First-principles data

PBE0 predicts that the Al_Hf–Y_Hf pair in Hf1 O2 (Pca2₁, #29) (remark: the host may rearrange around Al_Hf–Y_Hf(+2); the host may rearrange around Al_Hf(+1); the host may rearrange around Y_Hf(+1)) has an association energy for Al_Hf⁺ + Y_Hf⁺ → (Al_Hf-Y_Hf)²⁺ (isolated defects minus complex) of 1.40 eV.

HSE06 gives the Ge_Zr–Ta_Zr pair in monoclinic ZrO₂ (P2₁/c, #14) an association energy for Ge_Zr⁺ + Ta_Zr⁺ → (Ge_Zr-Ta_Zr)²⁺ (isolated defects minus complex) of -0.07 eV, an association energy for Ge_Zr⁰ + Ta_Zr⁺ → (Ge_Zr-Ta_Zr)⁺ (isolated defects minus complex) of 0.20 eV and an association energy for Ge_Zr²⁻ + Ta_Zr⁺ → (Ge_Zr-Ta_Zr)⁻ (isolated defects minus complex) of 0.45 eV.

PBE0 gives Si on N's site next to Ti on Si's site in β-Si3N4 (P63/m) an association energy for Si_N²⁺ + Ti_Si⁰ → (Si_N-Ti_Si)²⁺ (isolated defects minus complex) of 1.90 eV, an association energy for Si_N⁺ + Ti_Si⁰ → (Si_N-Ti_Si)⁺ (isolated defects minus complex) of 0.38 eV, an association energy for Si_N⁺ + Ti_Si⁻ → (Si_N-Ti_Si)⁰ (isolated defects minus complex) of 1.36 eV and an association energy for Si_N⁻ + Ti_Si⁻ → (Si_N-Ti_Si)²⁻ (isolated defects minus complex) of -0.22 eV.

HSE06 gives the In_Ga–Beᵢ pair in wurtzite GaN (P6₃mc, #186) an association energy for E_F at the VBM (isolated defects minus complex) of 0.30 eV, an association energy for E_F at midgap (isolated defects minus complex) of 0.30 eV, an association energy for E_F at the CBM (isolated defects minus complex) of 0.30 eV and an association energy for neutral pair from neutral constituents (isolated defects minus complex) of 0.30 eV.

r2SCAN gives the O_As–O_As pair in zinc-blende GaAs (remark: the host may rearrange around O_As–O_As(0); the host may rearrange around O_As(-1)) an association energy for O_As⁻ + O_As⁺ → (O_As-O_As)⁰ (isolated defects minus complex) of 1.44 eV.

HSE06 predicts that the C_O–Cuᵢ pair in alpha-Al₂O₃ (R3̄c, #167) (remark: C_O–Cu_i(+4) may not be converged; a level of C_O–Cu_i may be missing) has an association energy for C_O²⁺ + Cuᵢ²⁺ → (C_O-Cuᵢ)⁴⁺ (isolated defects minus complex) of 0.28 eV.

HSE06 gives S on N's site next to a vacancy of B in BN (F-43m) (remark: v_B(-3) may not be converged) an association energy for E_F at the CBM (isolated defects minus complex) of 4.39 eV.

HSE06 gives As on Si's site next to interstitial F in α-quartz SiO2 (P3221) (remark: F_i(+1) can rearrange into a lower defect; F_i can rearrange into a lower defect) an association energy for E_F at the VBM (isolated defects minus complex) of -0.87 eV.